DFT results

formula  symmetry  case  method  remark  result
CdBaBO3  R-3m  -  the Bethe-Salpeter equation (on r2SCAN's bands)  -  lowest singlet exciton binding energy from the Bethe–Salpeter equation 0.793 eV; energy offset ΔE of the lowest optically bright exciton from the lowest singlet state 0.000 meV; E(first non-dark singlet) − E(S_1) 0.000 meV; total oscillator strength f_tot of the first bright exciton 3.04 per nm³; oscillator strength f of the lowest-energy bright exciton, maximized over light polarization 4.6 per nm³; E(S_1) − E(T_1) 537.5 meV
Pr6O7Se2  P31m  -  r2SCAN, for one domain at 0 K  -  absolute c-axis piezoelectric strain coefficient d_33 6.7 pC/N
MgPdGa  P63/mmc  -  r2SCAN  -  mean atomic volume 16 Å^3/atom
RhTeCl  C2/m  -  r2SCAN, of the electrons alone  -  refractive index anisotropy (Δn) 0.778; n 3.114
chalcopyrite In0.5Al0.5As  I-42d  -  HSE06  -  net spin moment 0.0 Bohr magnetons per atom
MgBaGeS4  I-4  -  r2SCAN  -  electron density-of-states effective mass 0.54 m₀; electron effective mass in the lightest direction 0.43 m₀; heaviest principal electron mass 0.62 m₀; CB to CB+1 separation ΔE at the CBM k-point 2.33 eV; m*_DOS,h 1.67 m₀; effective hole mass m_h* along the direction of smallest mass 1.69 m₀
Pb3TlNi4Zr4  P-43m  -  PBEsol  -  mean atomic volume 19 Å^3/atom
In3NaO2F6  P-3m1  -  r2SCAN  -  κ_L along the highest-κ direction at 300 K (r2SCAN, BTE) 6.53 W/(m K); phonon MFP at 50% of cumulative κ_L at 300 K from the Boltzmann transport equation with r2SCAN 19.2 nm; average LTC at 300 K excluding isotope scattering, from r2SCAN Boltzmann transport calculations 4.76 W/(m K); four-phonon scattering rate of heat-carrying phonons normalized to their total rate at 300 K (Boltzmann equation, r2SCAN functional) 14 %
CaLi2P2  I4/mmm  -  r2SCAN  -  mean atomic volume 17 Å^3/atom
Al3AgMg3Si2  P-62m  -  isotropic Eliashberg theory in PBEsol  -  isotropic Migdal–Eliashberg critical temperature 0.3 K
211 MAX phase SnLu2C  -  -  r2SCAN+rVV10, from the optical spectrum  -  intraband plasma frequency 4.71 eV
ZrNCl (zirconium nitride chloride)  R-3m  temperature: 300  Boltzmann equation in PET-MAD (on a structure that the potential relaxed and DFT didn't)  -  average lattice thermal conductivity at 300 K from the Boltzmann transport equation with a machine-learned potential 14.30 W/(m K); average lattice thermal conductivity without isotope scattering at 300 K from the Boltzmann transport equation with a machine-learned interatomic potential 15.10 W/(m K); average phonon linewidth as a percentage of frequency at 300 K from a BTE calculation with a machine learning potential (MLP) 1.0 %; phonon MFP at 50% of cumulative κ_L at 300 K from the Boltzmann transport equation with an MLIP 52.9 nm
OsHf3Sc3Sb2  P-62m  -  r2SCAN  the magnetic order is undecided  net spin moment 0.2 Bohr magnetons per atom
SnLuLa2  P4/mmm  -  PBEsol  -  resistivity ρ at 300 K 69 uOhm cm
KSbB2O6  P-3  -  r2SCAN  -  net spin moment 0.0 Bohr magnetons per atom
RhTi2  I4/mmm  -  r2SCAN  -  width of the hyperbolic energy window 0.00 eV; chroma 8; CIE 1976 lightness (L*) 84; a* (+ red, − green) -4; b* 7; minimum principal-axis plasma energy ħω_p,min 3.24 eV